Relaxed structures from a DFT study of Si on Ga's site at the Ga core of the perfect 60° dislocation in GaP (F-43m)

They can include metastable forms and reference structures, such as a clean host or a free molecule. Learned potentials proposed many of the starting structures, and made any amorphous part.

The defect in the dipole's cell (Ga287P288Si, charge -1), relaxed in r2SCAN:
576
Lattice="18.2202 -18.9769 -0.8794 21.7806 18.9769 0.4988 0 0 15.4207" pbc="T T T"
P 23.8 -0.412 -0.211
P 22.114 -3.565 0.005
Ga 17.616 -2.768 -0.011
Ga 24.329 -2.746 0.009
P 20.063 -6.722 0.146
Ga 22.281 -5.93 0.127
P 15.466 -3.609 0.07
P 19.854 -16.206 0.188
Ga 15.504 -15.422 0.238
Ga 22.142 -15.409 0.19
P 22.299 -13.036 0.218
Ga 24.573 -12.271 0.237
Ga 17.865 -12.249 0.243
P 17.903 -9.888 0.245
P 24.623 -9.874 0.215
Ga 20.119 -9.087 0.204
P 26.882 -6.635 0.191
Ga 15.63 -5.958 0.204
P 29.178 -3.264 0.166
P 15.651 -13.062 0.3
Ga 26.878 -9.058 0.254
Ga 29.135 -5.722 0.252
P 10.663 -0.66 0.266
Ga 13.515 -9.133 0.36
P 13.463 -6.802 0.361
Ga 11.186 -2.929 0.385
Ga 31.661 -2.614 0.43
P 11.312 -9.913 0.483
Ga 9.106 -6.131 0.589
P 38.913 -0.42 0.625
P 32.349 -0.324 0.601
Ga 34.607 0.39 0.618
P 6.884 -6.784 0.696
P 9.097 -3.843 0.707
Ga 4.985 -2.748 0.842
P 35.072 2.74 0.797
Ga 33.123 6.75 0.919
P 5.526 -0.428 1.034
Ga 7.873 0.3 1.044
Ga 1.185 0.424 1.006
Si 30.854 3.809 0.994
P 30.885 6.043 1.028
Ga 29.075 0.839 1.131
P 8.49 2.634 1.108
Ga 28.66 9.88 1.131
P 28.739 3.161 1.217
Ga 10.912 3.323 1.235
P 10.88 5.78 1.215
Ga 26.471 6.843 1.24
P 13.132 9.091 1.234
P 26.447 9.161 1.24
P 24.327 5.95 1.328
Ga 13.126 6.666 1.286
P 19.874 9.08 1.335
Ga 15.389 9.881 1.303
Ga 22.089 9.887 1.315
P 22.147 12.249 1.336
P 15.453 12.271 1.301
Ga 17.724 13.037 1.346
Ga 24.36 13.073 1.301
P 15.623 2.73 1.419
Ga 24.474 3.593 1.383
P 17.694 5.915 1.367
Ga 19.913 6.713 1.368
P 17.925 15.404 1.398
P 24.536 15.428 1.373
Ga 20.209 16.215 1.412
P 13.863 -0.511 1.501
P 22.316 2.756 1.476
Ga 17.84 3.544 1.451
Ga 16.012 0.371 1.6
P 20.514 -0.42 1.694
P 27.142 -0.28 1.726
Ga 22.683 0.405 1.686
P 18.755 -3.572 1.938
Ga 20.943 -2.767 1.904
P 25.577 -3.488 1.975
Ga 14.347 -2.811 1.979
Ga 27.823 -2.573 2.004
Ga 18.783 -15.405 2.124
Ga 21.192 -12.242 2.146
P 21.242 -9.87 2.134
Ga 23.484 -9.08 2.132
P 16.741 -6.743 2.132
P 23.449 -6.699 2.069
Ga 18.932 -5.931 2.066
Ga 25.685 -5.871 2.092
P 16.538 -16.233 2.155
P 18.951 -13.04 2.164
Ga 14.592 -12.247 2.24
P 27.997 -9.908 2.199
Ga 16.804 -9.095 2.177
P 30.266 -6.603 2.206
P 14.608 -9.906 2.272
Ga 12.371 -6.034 2.305
Ga 32.556 -5.874 2.341
P 12.257 -3.715 2.291
Ga 10.224 -9.161 2.436
P 32.718 -3.491 2.381
Ga 35.064 -2.752 2.449
Ga 31.142 0.639 2.438
P 10.201 -6.857 2.49
Ga 5.844 -5.968 2.649
P 35.599 -0.421 2.556
Ga 37.874 0.398 2.56
P 5.935 -3.63 2.745
Ga 8.146 -2.97 2.675
Ga 34.062 3.631 2.715
P 31.836 2.937 2.789
P 34.167 5.961 2.828
P 2.217 -0.396 2.928
P 8.766 -0.704 2.997
Ga 4.507 0.413 2.961
P 5.012 2.754 2.995
Ga 7.364 3.479 3.03
Ga 29.776 6.822 2.999
P 29.775 9.133 3.028
P 7.466 5.877 3.051
Ga 9.751 6.635 3.121
Ga 12.008 9.939 3.14
P 12.173 2.614 3.201
Ga 27.642 3.822 3.17
P 14.303 5.89 3.237
P 27.57 6.124 3.163
P 16.52 9.081 3.241
P 23.182 9.095 3.238
Ga 25.369 9.929 3.184
P 25.41 12.266 3.217
Ga 12.621 0.242 3.319
P 25.577 2.82 3.326
Ga 14.41 3.499 3.306
P 21.035 5.924 3.304
Ga 16.543 6.698 3.281
Ga 23.226 6.738 3.258
Ga 18.76 9.869 3.262
P 18.827 12.24 3.272
Ga 21.067 13.043 3.273
P 21.266 15.406 3.331
Ga 23.512 16.243 3.317
P 19.003 2.751 3.405
Ga 21.193 3.561 3.386
P 17.189 -0.425 3.577
Ga 19.363 0.395 3.582
Ga 25.991 0.488 3.586
P 23.846 -0.394 3.651
Ga 17.617 -2.766 3.845
P 15.468 -3.606 3.926
P 22.122 -3.556 3.86
Ga 24.339 -2.736 3.859
P 19.851 -16.206 4.044
Ga 22.141 -15.409 4.045
P 20.066 -6.719 4.001
P 26.88 -6.637 4.042
Ga 22.285 -5.924 3.981
P 29.162 -3.27 4.008
Ga 15.471 -15.423 4.082
P 22.298 -13.036 4.073
Ga 17.859 -12.251 4.097
Ga 24.572 -12.271 4.091
P 17.901 -9.888 4.1
P 24.622 -9.874 4.069
Ga 20.119 -9.085 4.058
Ga 26.877 -9.059 4.107
Ga 15.633 -5.953 4.059
Ga 29.132 -5.73 4.099
P 10.664 -0.661 4.121
P 15.641 -13.063 4.154
Ga 13.523 -9.122 4.215
P 13.468 -6.794 4.216
Ga 11.187 -2.93 4.24
P 11.326 -9.9 4.339
Ga 31.612 -2.591 4.282
Ga 9.107 -6.133 4.445
P 32.174 -0.248 4.4
P 6.886 -6.791 4.55
P 38.908 -0.42 4.478
Ga 34.507 0.417 4.455
P 9.098 -3.845 4.562
P 35.017 2.754 4.633
Ga 4.987 -2.748 4.698
Ga 30.882 3.806 4.811
Ga 33.115 6.764 4.779
P 5.53 -0.429 4.889
Ga 7.875 0.3 4.899
Ga 1.182 0.424 4.86
P 30.892 6.102 4.886
P 8.49 2.634 4.964
P 28.729 3.033 5.046
Ga 28.667 9.871 4.986
Ga 10.912 3.324 5.09
P 10.881 5.78 5.069
Ga 13.126 6.666 5.141
Ga 26.479 6.838 5.109
P 13.132 9.092 5.087
P 26.452 9.155 5.101
Ga 24.472 3.602 5.248
P 17.695 5.915 5.223
P 24.329 5.955 5.189
Ga 19.913 6.712 5.226
P 19.874 9.079 5.192
Ga 15.389 9.882 5.157
Ga 22.09 9.885 5.173
P 22.148 12.247 5.193
P 15.453 12.274 5.153
Ga 17.724 13.038 5.2
Ga 24.362 13.072 5.162
P 24.538 15.427 5.23
P 15.624 2.73 5.275
P 22.319 2.757 5.331
Ga 17.841 3.544 5.308
P 17.923 15.405 5.252
Ga 20.208 16.214 5.266
P 13.863 -0.51 5.358
P 20.524 -0.418 5.549
Ga 16.012 0.371 5.458
Ga 22.695 0.407 5.537
P 27.148 -0.335 5.566
P 18.758 -3.57 5.793
P 25.575 -3.503 5.831
Ga 14.347 -2.81 5.835
Ga 20.947 -2.765 5.759
Ga 29.062 0.865 5.774
P 23.447 -6.702 5.924
Ga 18.935 -5.929 5.921
Ga 25.685 -5.885 5.947
Ga 27.834 -2.642 5.875
P 16.516 -16.229 6.001
Ga 18.769 -15.405 5.973
P 18.946 -13.041 6.018
Ga 21.189 -12.243 6
P 21.24 -9.871 5.988
Ga 16.806 -9.094 6.033
Ga 23.482 -9.083 5.986
P 16.744 -6.741 5.987
Ga 14.59 -12.244 6.098
P 14.611 -9.904 6.128
P 27.997 -9.908 6.053
P 30.265 -6.602 6.057
P 12.257 -3.714 6.147
Ga 12.371 -6.034 6.161
Ga 32.554 -5.864 6.186
P 32.712 -3.473 6.217
Ga 10.225 -9.163 6.291
P 10.201 -6.858 6.346
Ga 35.06 -2.742 6.296
P 35.556 -0.404 6.38
Ga 37.85 0.402 6.398
Ga 31.357 0.673 6.448
Ga 5.846 -5.973 6.503
Ga 8.146 -2.972 6.53
P 5.936 -3.634 6.6
Ga 34.081 3.634 6.6
P 31.884 2.951 6.707
P 34.168 5.965 6.685
P 2.223 -0.395 6.777
Ga 4.51 0.413 6.813
P 5.011 2.754 6.85
Ga 29.796 6.825 6.847
P 8.765 -0.705 6.852
Ga 7.364 3.479 6.885
P 7.466 5.877 6.905
P 29.773 9.136 6.893
Ga 27.655 3.767 7.007
P 27.599 6.08 7.006
Ga 9.751 6.635 6.976
Ga 12.008 9.939 6.993
Ga 25.375 9.919 7.046
P 12.172 2.614 7.056
P 14.302 5.89 7.091
Ga 16.542 6.698 7.135
Ga 23.228 6.736 7.121
P 16.519 9.08 7.093
P 23.184 9.093 7.097
Ga 18.759 9.869 7.117
P 18.827 12.239 7.125
P 25.412 12.259 7.076
Ga 21.067 13.043 7.127
Ga 12.619 0.242 7.174
P 25.574 2.805 7.188
Ga 14.41 3.499 7.161
Ga 21.197 3.559 7.246
P 21.037 5.922 7.161
P 21.268 15.406 7.182
Ga 23.513 16.245 7.17
P 19.006 2.75 7.261
P 17.193 -0.424 7.432
Ga 19.37 0.395 7.438
P 23.856 -0.409 7.504
Ga 25.995 0.479 7.463
P 22.123 -3.56 7.716
Ga 17.619 -2.765 7.7
Ga 24.344 -2.751 7.722
Ga 22.285 -5.927 7.837
P 15.469 -3.606 7.781
P 19.843 -16.204 7.894
Ga 22.135 -15.409 7.897
P 22.297 -13.036 7.927
Ga 24.571 -12.273 7.946
P 24.621 -9.876 7.924
Ga 20.12 -9.085 7.914
P 20.066 -6.719 7.857
P 26.88 -6.642 7.9
Ga 15.634 -5.953 7.914
P 29.17 -3.287 7.878
Ga 15.487 -15.421 7.951
P 15.645 -13.06 8.012
Ga 17.86 -12.249 7.954
P 17.903 -9.887 7.956
Ga 26.877 -9.064 7.963
Ga 29.136 -5.746 7.959
P 10.662 -0.661 7.977
Ga 13.522 -9.124 8.07
P 13.468 -6.795 8.072
Ga 11.186 -2.93 8.096
P 11.326 -9.903 8.195
Ga 31.633 -2.627 8.151
Ga 9.106 -6.135 8.3
P 38.911 -0.416 8.309
P 32.265 -0.306 8.343
Ga 34.571 0.419 8.338
P 6.884 -6.791 8.408
P 9.097 -3.846 8.418
P 35.045 2.758 8.513
Ga 4.987 -2.75 8.553
Ga 33.112 6.759 8.637
P 5.529 -0.431 8.743
Ga 1.184 0.426 8.702
Ga 30.894 3.786 8.699
P 30.891 6.088 8.746
Ga 7.875 0.299 8.755
P 8.49 2.633 8.818
Ga 28.665 9.871 8.846
P 28.739 2.998 8.917
Ga 10.912 3.324 8.945
P 10.88 5.78 8.924
P 13.132 9.091 8.942
P 24.337 5.943 9.044
Ga 13.125 6.666 8.995
Ga 26.502 6.792 8.961
P 19.873 9.079 9.046
P 26.46 9.123 8.953
Ga 15.388 9.883 9.007
Ga 22.089 9.886 9.028
P 22.148 12.248 9.047
P 15.452 12.275 8.998
Ga 17.724 13.04 9.05
Ga 24.36 13.077 9.012
P 15.624 2.73 9.13
Ga 24.481 3.589 9.123
P 17.693 5.915 9.078
Ga 19.911 6.712 9.081
P 17.925 15.409 9.096
P 24.537 15.43 9.083
Ga 20.21 16.218 9.115
P 13.861 -0.511 9.211
P 22.325 2.751 9.19
Ga 17.842 3.544 9.163
Ga 16.01 0.371 9.31
P 20.534 -0.419 9.402
P 27.171 -0.34 9.438
Ga 22.71 0.402 9.4
P 18.759 -3.57 9.648
Ga 20.948 -2.767 9.616
P 25.578 -3.507 9.693
Ga 14.346 -2.81 9.689
Ga 27.84 -2.649 9.744
Ga 29.098 0.84 9.705
Ga 18.776 -15.403 9.834
P 21.241 -9.871 9.844
Ga 23.483 -9.084 9.842
P 16.744 -6.741 9.842
P 23.448 -6.703 9.781
Ga 18.934 -5.93 9.776
Ga 25.686 -5.888 9.806
P 16.528 -16.227 9.869
P 18.95 -13.039 9.873
Ga 21.191 -12.243 9.855
P 27.996 -9.91 9.91
Ga 16.806 -9.094 9.889
P 30.267 -6.61 9.918
Ga 14.591 -12.244 9.955
P 14.611 -9.904 9.983
Ga 12.37 -6.035 10.015
Ga 32.56 -5.888 10.042
P 12.256 -3.716 10.002
Ga 10.222 -9.166 10.145
P 32.732 -3.507 10.075
P 10.2 -6.86 10.201
Ga 35.078 -2.752 10.152
P 35.634 -0.421 10.231
Ga 37.898 0.402 10.248
Ga 31.401 0.664 10.342
Ga 5.845 -5.973 10.36
Ga 8.145 -2.971 10.385
P 5.935 -3.634 10.457
Ga 34.078 3.633 10.47
P 34.169 5.964 10.544
P 2.216 -0.392 10.628
P 31.882 2.949 10.616
P 8.765 -0.705 10.708
Ga 4.506 0.413 10.665
P 5.01 2.754 10.701
Ga 7.363 3.478 10.739
Ga 29.794 6.818 10.699
P 29.772 9.13 10.75
P 7.465 5.876 10.76
Ga 9.75 6.634 10.831
P 12.172 2.614 10.911
Ga 27.689 3.708 10.927
P 14.301 5.891 10.947
P 27.61 6.037 10.872
P 16.518 9.082 10.946
P 23.184 9.091 10.948
Ga 12.008 9.934 10.85
Ga 25.372 9.924 10.881
P 25.41 12.263 10.922
Ga 12.619 0.242 11.029
Ga 14.409 3.499 11.016
P 21.036 5.921 11.013
Ga 16.541 6.699 10.989
Ga 23.229 6.732 10.972
Ga 18.758 9.87 10.97
P 18.825 12.241 10.977
Ga 21.065 13.046 10.98
P 21.266 15.41 11.035
Ga 23.512 16.247 11.023
P 19.008 2.751 11.115
P 25.585 2.786 11.056
Ga 21.201 3.558 11.103
P 17.189 -0.425 11.282
Ga 19.365 0.394 11.286
P 23.868 -0.41 11.366
Ga 26.025 0.457 11.357
P 15.468 -3.607 11.635
P 22.122 -3.561 11.571
Ga 17.617 -2.767 11.554
Ga 24.342 -2.753 11.584
P 20.065 -6.72 11.712
Ga 22.284 -5.929 11.693
P 29.18 -3.286 11.738
P 19.855 -16.205 11.75
Ga 15.481 -15.421 11.817
Ga 22.143 -15.409 11.753
P 22.299 -13.036 11.782
Ga 24.573 -12.272 11.801
Ga 17.864 -12.25 11.809
P 17.903 -9.888 11.811
P 24.622 -9.876 11.78
Ga 20.12 -9.086 11.77
Ga 26.877 -9.063 11.819
P 26.881 -6.641 11.758
Ga 15.632 -5.955 11.769
Ga 29.138 -5.74 11.817
P 10.662 -0.661 11.832
P 15.649 -13.061 11.867
Ga 13.52 -9.126 11.925
P 13.467 -6.797 11.927
P 11.323 -9.906 12.049
Ga 11.186 -2.93 11.951
Ga 31.657 -2.649 11.998
P 32.395 -0.361 12.146
Ga 9.106 -6.134 12.155
P 38.922 -0.419 12.175
Ga 34.648 0.403 12.175
P 6.886 -6.793 12.265
P 9.097 -3.845 12.273
Ga 4.984 -2.747 12.407
P 35.035 2.756 12.387
Ga 33.105 6.756 12.491
P 5.524 -0.428 12.598
Ga 7.871 0.3 12.609
Ga 1.19 0.425 12.563
Ga 30.841 3.774 12.591
P 30.885 6.079 12.603
P 8.488 2.634 12.673
Ga 28.667 9.867 12.701
Ga 10.911 3.323 12.8
P 10.879 5.78 12.78
Ga 26.481 6.83 12.78
P 13.131 9.09 12.8
P 26.452 9.15 12.792
P 28.733 2.909 12.86
P 17.693 5.916 12.932
P 24.335 5.941 12.894
Ga 13.125 6.665 12.852
Ga 19.912 6.713 12.934
P 19.872 9.081 12.899
Ga 15.389 9.878 12.866
Ga 22.088 9.887 12.879
P 15.454 12.267 12.86
P 22.145 12.25 12.9
Ga 17.724 13.035 12.907
Ga 24.359 13.074 12.865
P 24.535 15.43 12.937
P 15.623 2.73 12.984
P 22.329 2.754 13.046
Ga 17.84 3.544 13.016
Ga 24.495 3.582 12.988
P 17.931 15.402 12.956
Ga 20.214 16.216 12.972
P 13.863 -0.511 13.066
P 20.517 -0.421 13.247
Ga 16.012 0.37 13.165
Ga 22.687 0.401 13.242
P 27.193 -0.339 13.317
P 18.755 -3.572 13.503
Ga 14.347 -2.81 13.544
Ga 20.944 -2.768 13.469
P 23.444 -6.707 13.636
Ga 18.933 -5.931 13.632
P 25.572 -3.512 13.55
Ga 27.829 -2.629 13.589
P 16.545 -16.232 13.718
Ga 18.787 -15.404 13.687
P 18.952 -13.041 13.729
Ga 21.193 -12.243 13.711
P 21.241 -9.873 13.699
Ga 16.805 -9.094 13.744
Ga 23.481 -9.085 13.698
P 16.742 -6.742 13.697
Ga 25.68 -5.887 13.662
Ga 14.6 -12.243 13.808
P 14.61 -9.904 13.838
P 27.997 -9.909 13.766
P 30.266 -6.605 13.777
Ga 12.371 -6.034 13.87
Ga 32.56 -5.887 13.903
P 12.256 -3.715 13.857
P 32.735 -3.51 13.939
Ga 10.225 -9.16 13.996
Ga 35.079 -2.755 14.008
Ga 29.088 0.793 13.975
P 10.201 -6.856 14.056
P 35.638 -0.428 14.105
Ga 37.899 0.397 14.115
Ga 31.431 0.573 14.072
Ga 5.843 -5.968 14.212
Ga 8.145 -2.97 14.24
P 5.933 -3.63 14.31
Ga 34.064 3.642 14.351
P 34.176 5.968 14.393
P 2.216 -0.394 14.491
Ga 4.506 0.414 14.525
P 31.847 2.948 14.526
Ga 29.776 6.819 14.536
P 8.764 -0.703 14.562
P 5.011 2.754 14.559
Ga 7.364 3.479 14.595
P 7.466 5.877 14.616
P 29.778 9.13 14.613
Ga 27.659 3.846 14.696
P 27.565 6.142 14.71
Ga 9.75 6.635 14.687
Ga 12.008 9.938 14.707
Ga 25.371 9.922 14.738
P 12.172 2.614 14.766
P 14.302 5.89 14.802
Ga 16.542 6.699 14.846
Ga 23.229 6.737 14.82
P 16.519 9.081 14.805
P 23.181 9.094 14.801
Ga 18.759 9.87 14.826
P 18.825 12.241 14.836
P 25.41 12.262 14.778
Ga 21.065 13.045 14.837
Ga 12.62 0.242 14.884
P 25.611 2.784 14.916
Ga 14.409 3.499 14.871
P 21.036 5.922 14.867
P 21.265 15.409 14.895
Ga 23.511 16.245 14.881
P 19.002 2.75 14.968
Ga 21.193 3.558 14.952
P 17.191 -0.426 15.139
Ga 19.367 0.393 15.142
Ga 25.958 0.411 15.17
